1. Fe3PtNi4 in R-3m: PBEsol+DMFT largest lasting moment of a d shell in the paramagnet 2.364 μB, largest instantaneous moment of a d shell 2.659 μB
2. hcp Al in P63/mmc, Sn substituting for Al, 1 in 48: r2SCAN+SOC density of states within about 0.4 eV of the Fermi level 0.410 states/eV per atom
3. Pt₁₂GaSn₃ in P4/mmm, tetragonal, neutral tin-site vacancy (site 2 of 2), 32-atom cell, chemical potentials of the pure elements: r2SCAN defect formation energy 2.7 eV
4. PdAu₂Cu₂Zn₂ in C2/m, monoclinic, (001) surface, 18.8-Å-thick slab: PET-OMAD-S (machine-learned potential) surface energy 1.5 J/m2
5. ScPdP in P-62m: PBEsol+DMFT largest lasting moment of a d shell in the paramagnet 0.014 μB, largest instantaneous moment of a d shell 0.744 μB, mass enhancement of the quasiparticles 1.005
6. In₃PSb₂ in P3m1, trigonal, neutral indium-site vacancy (site 5 of 6), 36-atom cell, chemical potentials of the pure elements: LDA (remark: doubtful: it includes the strain energy of another functional's geometry) defect formation energy 2.8 eV
7. Hf₂Te₃ in R3̄, rhombohedral: HSE06 density of states within about 0.2 eV of the Fermi level 0.317 states/eV per atom
8. Sc₂ZrN₂ in R3̄m, rhombohedral: PBEsol energy of formation -1.7 eV/atom
9. NbCr₂ in I4₁/amd, tetragonal: LAK density of states within about 0.4 eV of the Fermi level 0.955 states/eV per atom
10. Ir3Zn in I4/mmm, (100) surface, 3.8 Å film: r2SCAN surface energy 2.4 J/m2
11. Co₂Ni₂Cu, (10-10) film, about 8 Å thick, orientation given in the ordered crystal's axes, with platinum in place of the outermost nickel: HSE06 net moment 1.1 μB/atom
12. SrBiO₂Br in P2₁/m, monoclinic, (010) surface, 4.2-Å-thick slab: HSE06 theoretical smallest direct gap 4.258 eV
13. MgPd₂Zn in I4/mmm, tetragonal, neutral palladium on the zinc site, calculated in a cell of 32 atoms: v2-sregTM density of states within about 0.4 eV of the Fermi level 0.250 states/eV per atom
14. Co2Al5 in P63/mmc, Zn substituting for Co (6-fold site), 1 in 8: PET-OMat-S (machine-learned potential) substitution energy 2.2 eV
15. Ta₇VC₈ in P1̄, triclinic: PBEsol density of states within about 0.4 eV of the Fermi level 0.350 states/eV per atom
16. D019 PuGa₃, zinc on the gallium site, sublattice concentration 1/18: HSE06 (remark: not the ground state) density of states within about 0.4 eV of the Fermi level 0.307 states/eV per atom, spin polarisation near the Fermi level -2.21 %, net spin moment of the cell 30.06 μB, largest spin moment on one atom 4.743 μB
17. orthorhombic LaGaO₃ in Pnma, orthorhombic, germanium on the oxygen site (site 1 of 2), sublattice concentration 1/24: SevenNet-0 (machine-learned potential) (remark: doubtful) substitution energy 7.5 eV
18. InCdTiCl₆ in P312, trigonal, (112̄0) surface, 13.2-Å-thick slab: r2SCAN ionization energy 5.5 eV
19. PtNi₃Si₄ in P2₁/m, monoclinic, (010) surface, 8.5-Å-thick slab: HSE06 (remark: doubtful: it includes the strain energy of another functional's geometry) surface energy 1.8 J/m2
20. LaO3 in Cmcm, (100) surface, 10.1 Å film: r2SCAN surface energy 1.3 J/m2
21. ZrSe in I41md: GFN1-xTB (tight binding) volume 22 Å³/atom
22. Ti₂Ga in Cmcm, orthorhombic, zirconium on the titanium site (next to 4 Ga and 8 Ti), sublattice concentration 1/24: HSEsol density of states within about 0.4 eV of the Fermi level 0.617 states/eV per atom
23. LaPdGe₂Si, (100) film, about 11 Å thick, orientation given in the ordered crystal's axes, with yttrium in place of the outermost lanthanum: PBEsol+DMFT largest lasting moment of a d shell in the paramagnet 0.023 μB, largest instantaneous moment of a d shell 0.781 μB, mass enhancement of the quasiparticles 1.004
24. RbNaHg₂Br₆ in R3̄, rhombohedral, (112̄0) surface, 10.7-Å-thick slab: HSE12s+SOC (remark: doubtful: the cells may differ in a second way, such as a distortion that only some of them made, so their differences needn't come from the stated change) ionization energy 7.6 eV
25. Ta₄N₅ in I4/m, tetragonal, (100) surface, 6.8-Å-thick slab: PBEsol density of states within about 0.2 eV of the Fermi level 0.263 states/eV per atom
26. RbTlAu₂I₄ in I222, orthorhombic, (010) surface, 8.5-Å-thick slab: PBEsol electron affinity 3.2 eV
27. ScNbCo₂ in P4/mmm, tetragonal: MGGAC theoretical band gap 0.0 eV
28. Pt3In in P63/mmc, neutral Pt vacancy, 24-atom cell: TASK density of states within about 0.4 eV of the Fermi level 0.641 states/eV per atom
29. Sc₃As₂ in Pnma, orthorhombic: LDA+SOC density of states within about 0.4 eV of the Fermi level 0.864 states/eV per atom
30. NbPt₂Pd₆ in C2/m, monoclinic: r2SCAN+SOC energy of formation -0.3 eV/atom
31. WTiO₄ in P2₁, monoclinic, (001) surface, 10.1-Å-thick slab: PBEsol surface energy 1.6 J/m2
32. CaCu₃Si₂Ge₂O₁₂ in C2/m, monoclinic: HSE06 volume 9 Å³/atom